Compound, Space group, Case, Method, Site-averaged oxygen 1s XPS binding energy calculated with a core hole [eV], Range of O 1s core-level binding energies across sites [eV]
K2SiO3, C2/m, element: O, "r2SCAN, with a core hole", 528.84, 1.56